compound  space group  theory  net spin moment [μB per atom]
orthorhombic Sr3WN4  Pbca  DFT-r2SCAN  0.00
rhombohedral Ca6MoH12  R-3  r2SCAN+rVV10  0.06
rock-salt SrO  Fm-3m  DFT (LDA)  0.00
rhombohedral FeIn(BO3)2  R-3  r2SCAN+U  0.00
Li2SO4  Fd-3m  DFT-r2SCAN  0.00
LiMgCl3  P21/m  r2SCAN+rVV10  0.00
half-Heusler MgPtSb  F-43m  DFT-r2SCAN  0.00
orthorhombic BaLaGa  Pmmn  r2SCAN+rVV10  0.08